DFT results

Formula  Space group  System  Method  Remark  Result
CuAu-ordered Ga0.5In0.5P  P-4m2, #115  -  GGA-PBE  -  K0 67 GPa
orthorhombic Ba2OI2  Ibam, #72  -  LDA  -  softest optical mode frequency at q = 0 (negative if unstable) 52.03 cm⁻¹
BaSi  Cmcm  -  GGA-PBEsol  -  computed energy gap 0.0 eV
tetragonal CdSnO2  I4mm, #107  -  MACE-MPA-0 (machine-learned potential)  -  V/N 19 Å³ per atom
monoclinic HfZr2TiSi4  Pm, #6  +3% biaxial strain in the (001) plane  GGA-PBE  -  lattice parameter a 5.395 Å; b-axis lattice constant 3.874 Å; unit-cell parameter c 6.719 Å; crystal density 6.162 g/cm^3; average nearest-neighbor distance ⟨dNN⟩ 2.616 Å; shortest center-to-vertex distance in the Ti coordination polyhedron 2.655 Å
orthorhombic chromium niobate  Cmmm, #65  -  r²SCAN  doubtful: it includes the strain energy of another functional's geometry  ΔEf -2.6 eV per atom
tetragonal SrPbTi2O6  P4/mmm, #123  -1% biaxial strain in the (001) plane  GGA-PBEsol  -  V/N 12 Å³ per atom
tetragonal MoTiS4  P-4m2, #115  -  GGA-PBEsol  -  ΔEf -0.6 eV per atom